Computed values

Hg₆ZnCdTe₈ (mercury zinc cadmium telluride) in P1 by HSE06 (remark: doubtful: it includes the strain energy of another functional's geometry) -> mixing enthalpy with respect to Pc Hg₃ZnTe₄ and Pc Hg₃CdTe₄ 0.554 meV atom⁻¹